Q: What does r2SCAN meta-GGA give for In-site-doped In₂O₃ (Ia-3) with [Re]/([Re] + [In]) = 3.12% (9.5×10²⁰ cm⁻³) (uncharged dopants in a regular array, each next to 6 oxygen atoms, r2SCAN lattice as before doping, point symmetry -3 at the dopant, SOC ignored) (remark: the same calculation in HSE06 missed its lab check)?
A: The theoretical Eg(charged) − Eg(neutral) for the undoped host with as many extra electrons in jellium is -0.020 eV, the optical band gap widening (undoped host, same electron concentration, jellium background) is 1.206 eV, the Drude effective mass of the pure host with as many conduction electrons on a homogeneous positive background is 0.388 m0 and the bare plasma frequency ωp of the dopant-free host with equally many electrons in jellium is 1.84 eV.

Q: What does DD-RSH-CAM give for a Li atom occupying a Pb lattice site (Li_Pb) in tetragonal TiPbO₃ (P4mm) (remark: a charge may not be stable; a further charge may be stable; this method missed its lab check)?
A: The most positive stable charge state is 1 e and the lowest stable charge state is -1 e.

Q: What does r²SCAN+rVV10 give for Nd-doped m-ZrO₂ (P21/c), 6.25 cat% Nd, with 1.56% compensating O vacancies (epitaxially strained to the (111) plane of the polar phase at 0% biaxial strain, in its own lowest-energy orientation, single Zr₃₀Nd₂O₆₃ SQS)?
A: The mean Nd charge state from Bader partitioning, positive for electron loss is 2.19 e.

Q: What does RPBE//rev-vdW-DF2 give for the surface reaction SiHCl₃* → SiCl₃* + H* on silicon-terminated tetragonal MoSi₂(112) precovered with 1.8 C₆H₆/nm² (1.65 nm² of surface per periodic cell) (remark: only an estimate, as no saddle converged; the reactant is unbound in this method, so this means little)?
A: The Ea from the adsorbed reactant is 0.76 eV.

Q: What does rev-vdW-DF2 on r²SCAN+rVV10 geometries give for the reaction Si-O + NH3 → Si-NH2 + H-O of one molecule with one Si-O bond in densified amorphous SiO2 (at one 1.62 Å bond picked as typical, with the attacked Si bonded to 4 O, and the leaving O to 2 Si at an angle of 125° to the bond) (remark: barely checked against measurements; the glass is a bond-switching model; probably about 0.2 eV too low, to judge by coupled cluster on molecules; a higher saddle may lie on the way)?
A: The transition-state energy relative to the gas-phase molecule and pristine glass is 2.31 eV.

Q: What does PBEsol on r²SCAN geometries give for diffusion of interstitial Fe in tetragonal W₂N (I4₁/amd) (remark: not checked against measurements; the host's order may not be its lowest; a lower, disordered structure isn't counted)?
A: The 3D migration barrier is 1.66 eV and the formation energy of the highest transition state for Fe migration, referenced to bulk Fe is 5.35 eV.

Task: estimate the HSE06 hybrid DFT result for Hf on Al's site next to interstitial H in α-Al2O3 (R-3c) (charge +1, spin 1/2, about C1 symmetry, nucleus: Al with 6 O at 1.84 to 2.01 Å, 3.49 Å from the atom with the most spin) (remark: this charge is never the stable one).
Answer: aluminum-27 nuclear quadrupole coupling eQV_zz/h 2.94 MHz, electric field gradient asymmetry parameter 0.37, atomic spin population (Voronoi partitioning) 0.003 electrons, Ns↑ − Ns↓ in the atom's PAW sphere 0.001 electrons, site-projected net spin of p character (PAW sphere) 0.001 electrons and d-orbital spin population in the atom's PAW sphere 0.001 electrons

Task: estimate the rev-vdW-DF2 result for an ordered monolayer of the carboxylic acid C9H18O2 (R-COOH → RCOO* + H*, R = octyl, H* on a surface anion) on clean TiO₂ anatase (101) (remark: this kind of calculation missed its lab check).
Answer: grafting density giving the lowest per-molecule energy (of 2.58, 3.45 and 5.17) 3.45 molecules/nm²

Q: What does r²SCAN ΔSCF on r²SCAN+rVV10 geometries give for an O atom (bonded to Ru, and to Hf of the surface) of intact adsorbed RuO4 on hydroxylated (1̄11) surface of monoclinic HfO₂ (2.3 terminal OH/nm², 2.3 bridging OH/nm², 2.3 H₂O/nm²) (areal coverage of 0.76 per square nanometer) (remark: its lab check passed, but had no case like this; a bond of the surface opens)?
A: The O 1s initial-state shift vs. the substrate line is 1.42 eV.

Q: What does r²SCAN-D4/SMD//B3LYP-D4 give for the scission of the Si-N bond of SiF₃-NHSiH₃ (a Si3N4 model cluster) by OH⁻ in aqueous solution (4 additional explicit H₂O, etchant at 1 mol L⁻¹, associative reaction path) (remark: this method missed its lab check; in ωB97M-V/SMD it lies below a neighboring minimum, so is no barrier from that side)?
A: The ΔG‡ for H transfer via TS3 measured from the separated reactants at 25 °C is -33.4 kJ mol⁻¹ and the G(TS4) − G(separated reactants) for Si-N cleavage at 25 °C is -41.7 kJ mol⁻¹.

Task: estimate the DD-PBE0 on HSE06 geometries result for W at a substitutional site (W_C) in cubic C (Fd3̄m) (charge 0, spin 1, about Td symmetry, nucleus: W with 12 C at 1.86 to 2.59 Å, part of the defect and with the most spin) (remark: transition-metal guests' couplings missed their lab check; the orbital term is left out, and may be large; the isotropic part lacks core polarization).
Answer: anisotropic ¹⁸³W hyperfine coupling constant b (A∥ = a + 2b) 0.00 MHz

Task: estimate the DFT (PBEsol) result for polar orthorhombic (Pca21) Hf0.5Zr0.5O2 with Mg on 3.12% of the cation sites and Ta on 6.25% of the cation sites (stress-free, one quasi-random Zr15Hf14Ta2MgO64 cell, uniform polarization reversal through the tetragonal structure) (remark: not checked against measurements).
Answer: ΔEsw (switching barrier) 60.0 meV per formula unit, energy difference between the reversed and initial states at fixed dopant positions -1.2 meV per formula unit and spontaneous polarization Ps (half the switched charge along c) 54.3 μC/cm²

Q: What does rev-vdW-DF2 give for an ordered monolayer of the alcohol C10H5F17O (R-OH → RO* + H*, R = 1H,1H,2H,2H-perfluorodecyl, H* on a surface anion) on bare tetragonal SrTiO3(001), TiO2-ended (packing density 1.65 molecules/nm², 1 per supercell) (remark: not checked against measurements)?
A: The ΔE_rxn per molecule (vs uncoated surface + gas, negative if favourable) is -2.41 eV and the monolayer formation energy per unit area from the uncoated surface and the gas (negative if favourable) is -4.0 eV/nm².

Q: What does PBEsol on HSE06 geometries give for the Ge-Mg pair (Ge_Zr–Mg_Zr) in monoclinic ZrO₂ (P2₁/c) (charge -1, spin 1/2, about C1 symmetry, nucleus: Zr with 7 O at 2.04 to 2.29 Å, 6.69 Å from the atom with the most spin) (remark: this charge is never the stable one)?
A: The CQ(⁹¹Zr) is -24.0 MHz and the atomic spin population (Voronoi partitioning) is 0.001 electrons.

Task: estimate the B3LYP-D4/C-PCM result for the third transition state in the aqueous oxidation of the Ga-P bond of Ga(OH)2(H2O)-PH2 (a cluster model of GaP) by H2O2 with H3O⁺ (3 further explicit waters, etchant at 1 mol/L, its parts already together, multistep oxidation; at this point: P-O forms, Ga-P breaks, O-O breaks and H transfer).
Answer: internuclear distance of the scissile Ga–P bond to the leaving group 2.866 Å and imag. freq. (abs. value) 566 cm⁻¹

Q: What does optB86b-vdW give for a 6-layer stack of WS2 in AbA BcB CaC AbA BcB AbA stacking (sites lettered from the bottom, anions in capitals) (remark: not checked against measurements)?
A: The energy of the valence band top measured from the vacuum level above is -5.316 eV and the E_CBM w.r.t. the vacuum above the top surface is -4.292 eV.